compound  case  functional  remark  result
Mo(CH2CHCH2)Cp(CO)2 adsorbed on Mo(321)  -  optB88-vdW//rev-vdW-DF2  the same calculation in rev-vdW-DF2 missed its lab check; some starts fell apart, so it may be short-lived  E$_{ads}$ (negative if bound) -5.18 eV; formation energy relative to Mo(s), CH$_{4}$(g), H$_{2}$O(g) and H$_{2}$(g) 7.04 eV
Ag-doped Nb(110) (one substitutional dopant, site 2.2 Å below the surface)  -  BEEF-vdW on rescaled rev-vdW-DF2 geometries  the same calculation in rev-vdW-DF2 missed its lab check on pure metals  ΔE$_{sub}$ (Ag from Ag(s), Nb to Nb(s)) 1.21 eV; E$_{seg}$ (vs. equivalent site 4.6 Å deep, negative when this site is preferred) 0.53 eV
indium zinc oxide (amorphous, 2 In per 1 Zn)  O atom (bonded to 2 In and 2 Zn; 3.80 Å from the defect) at interstitial H (charge -1; as a hydroxyl; nearest metals Zn at 2.5 Å, Zn at 2.6 Å, In at 2.6 Å, In at 2.6 Å and In at 2.8 Å)  LAK on r2SCAN geometries  such values missed their lab check; a learned potential made the glass; it may ionize in a larger cell; metals trap two of the electrons, and in HSE06 such forms are almost never as stable as charge +1; includes a lasting rearrangement of the glass  C_Q(¹⁷O) -2.86 MHz
vacant Si site on the Si-terminated (111) facet of RuSi (structure type CsCl)  unreconstructed, termination with the lowest surface energy  DFT-PBEsol  the same calculation in r2SCAN missed its lab check on pure metals' adatoms; this ideal face wouldn't be stable in equilibrium  barrier height for migration 0.69 eV; sum of formation and migration energies for diffusion, stoichiometric composition at 300 °C 2.33 eV
CpH adsorbed on Si-terminated NbSi2(10-12)  -  detailed balance with unit sticking on rev-vdW-DF2  this method missed its lab check on binding energies  log10 of the rate constant for desorption in s⁻¹ at 200 °C 4.2; log10 of the rate constant for desorption in s⁻¹ at 300 °C 6.6; log10 of the rate constant for desorption in s⁻¹ at 400 °C 8.3
CH$_{3}$I on the Al/Sc-terminated (111) surface of Al$_{3}$Sc  -  detailed balance with unit sticking on RPBE//rev-vdW-DF2  the same calculation in rev-vdW-DF2 missed its lab check on binding energies  log10 of the rate constant for desorption in s⁻¹ at 200 °C 13.2; log10 of the rate constant for desorption in s⁻¹ at 300 °C 13.4; log10 of the rate constant for desorption in s⁻¹ at 400 °C 13.6
vacancy of Hf beside a vacancy of S in free-standing monolayer 1T-HfS2  -  DFT-HSE06  -  stable charge state at midgap Fermi level 0.00 e; stable charge state, max. 2 e; lower limit of the stable charge-state range -2 e
gaseous MoCl  name: molybdenum monochloride  ωB97M-V//ωB97X-D3(BJ)  not checked against measurements  IE_v 8.03 eV; first adiabatic ionization energy 7.99 eV; vertical EA 0.92 eV
zinc-blende Si$_{0.5}$Ge$_{0.5}$  Ni on the Si site, ordered alloy, total magnetic moment 2 μB for q = 0 and 1 μB for q = -1  DFT-HSE06  the same atoms are lower as another defect; the spin is unsure  (0/-) CTL above the VBM 0.36 eV; (0/-) CTL below the CBM 0.73 eV
gas-phase ion-pair formation e⁻ + BCpCl2 → BCpCl⁺ + Cl⁻ + e⁻  -  r2SCAN-D4//ωB97X-D3(BJ)  not checked against measurements  thermodynamic threshold energy at 0 K 6.43 eV
amorphous InGaZnO$_{4}$  H atom (neighbours In at 1.88 Å (which has 5 O), Ga at 1.95 Å (4 O); nearest O at 2.49 and 2.55 Å) at interstitial H (charge -1; as H on metal; nearest metals In at 1.9 Å, Ga at 2.0 Å, Zn at 2.6 Å, Ga at 3.1 Å and Zn at 3.4 Å)  LAK on r2SCAN geometries  such values missed their lab check, which had only other elements; a learned potential made the glass; usually not the lowest form at this charge  ²H quadrupolar coupling constant (C_Q) 0.036 MHz; quadrupolar asymmetry parameter η$_{Q}$ 0.72
loss of one H atom from adsorbed CH$_{2}$CHCHCH to the Ru(10$\bar{1}$5) surface, leaving CH$_{2}$CHCCH* and H*  -  RPBE//rev-vdW-DF2  -  activation energy (E$_{a}$) relative to the adsorbed reactant state 0.36 eV